Calculated properties

Hg2LiS4Tl (space group I-42m, No. 121) by optB88-vdW -> formation energy -0.5 eV/atom
AsBa2Mg4P2Sb (space group I4mm, No. 107) by DFT (PBEsol) -> formation energy -0.8 eV/atom
AlN4ScY2 (space group P2/m, No. 10) by DFT (PBEsol) -> formation energy -1.6 eV/atom
NRuTa2 (space group P-6m2, No. 187) by HSE06 hybrid DFT -> formation energy -0.5 eV/atom
HfN4Ti2V (space group P3m1, No. 156) by revTPSS -> formation energy -1.5 eV/atom
Ba2NSbSr (space group P4/mmm, No. 123) by HSE06 hybrid DFT -> formation energy -0.9 eV/atom
Ni5PtCu4Ga2 (space group C2/m) by BEEF-vdW -> formation energy -0.2 eV/atom
ordered CdTe0.25Se0.75 (space group Pm-3m, No. 221) by r2SCAN meta-GGA -> formation energy -0.6 eV/atom
Zr3RuCd2 (space group P4/mmm) by vdW-DF -> formation energy -0.3 eV/atom
CaO8P2Si (space group C2/m, No. 12) by RPA@r2SCAN -> formation energy -2.8 eV/atom
ordered LuW0.5Mo0.5 (space group P4mm, No. 99) by r2SCAN-L (remark: doubtful: it includes the strain energy of another functional's geometry) -> formation energy 0.1 eV/atom
ordered Ta0.5Nb0.5Mo (space group F-43m, No. 216) by SevenNet-l3i5 (machine-learned potential) -> formation energy -0.1 eV/atom
Mo5NbTi2 (space group C2/m, No. 12) by MACE-MPA-0 (machine-learned potential) -> formation energy -0.1 eV/atom
MoNTi (space group P31m, No. 157) by HSE06 hybrid DFT (remark: doubtful: it includes the strain energy of another functional's geometry) -> formation energy -1.0 eV/atom
Au4GaIn2Sr2Zn (space group C222, No. 21) by r2SCAN meta-GGA -> formation energy -0.6 eV/atom
Au3Bi2Ge (space group I4/mmm, No. 139) by optB88-vdW -> formation energy 0.1 eV/atom